GGA-PBE predicts that Sr4V3O9 [Immm] has a V/N of 13 Å³/atom.

r²SCAN gives MgZrRuIn [F-43m, no. 216] a V/N of 18 Å³/atom.

r2SCAN+rVV10 gives FeOF [Pna21] a V/N of 10 Å³/atom.

r2SCANh predicts that Cs2TiO3 [Cmcm, no. 63] has a V/N of 23 Å³/atom.